DFT results

ferroelectric Pca2_1 ZrO2(111) film sandwiched between W-terminated WN(0001) electrodes under short-circuit conditions, 6 cation planes thick, NiAs-type WN strained to fit the film, abrupt single-domain model, polarization counted from cubic fluorite by spin-polarized r²SCAN+rVV10 on geometries relaxed without spin (remark: the same calculation in r2SCAN+rVV10 missed its lab check; includes any change in the interface's bonding) → change in electron Schottky barrier height on polarization reversal (P away from minus toward the electrode) -0.57 eV
EI fragmentation Ru(CO)(PF3) + e⁻ → [PF3]⁺ + Ru(CO) + 2e⁻ (gas phase) by CCSD(T)//ωB97X-D3(BJ) (remark: not checked against measurements; some of this molecule's thresholds have a large triples correction; a ground state's spin is unsure) → minimum energy thermochemically required for the reaction at 0 K 13.23 eV